First-principles data

titanium indium nitride Ti2In2N (space group R-3m) by GGA-PBEsol → total magnetic moment per atom 0.00 μB per atom
Sc4SeS4 (space group Cm) by r2SCAN+rVV10 → total magnetic moment per atom 0.00 μB per atom
CdSiN2 (space group Pna21) by HSE → total magnetic moment per atom 0.00 μB per atom
NaNbSe2 (space group P63/mmc) by r2SCAN+rVV10 → total magnetic moment per atom 0.00 μB per atom
hexagonal HfB2 by r²SCAN → total magnetic moment per atom 0.00 μB per atom
intermetallic K2NaAu4 (space group R-3m) by r2SCAN+rVV10 → total magnetic moment per atom 0.00 μB per atom
V2W4Mo3 (space group P-3m1) by r²SCAN → total magnetic moment per atom 0.00 μB per atom
GeVO4 (space group I41md) by r2SCAN+U → total magnetic moment per atom 0.00 μB per atom
mercury zinc indium oxide HgZn7In16O32 (space group P-43m) by r2SCANh → total magnetic moment per atom 0.00 μB per atom
samarium nickel antimonide SmNiSb2 (space group P4/nmm) by r²SCAN (remark: 4f moments left out) → total magnetic moment per atom 0.00 μB per atom
CdZn3Ge4N8 (space group P1) by r2SCAN+rVV10 → total magnetic moment per atom 0.00 μB per atom
copper aluminum telluride CuAlTe2 (space group I-42d) by r²SCAN → total magnetic moment per atom 0.00 μB per atom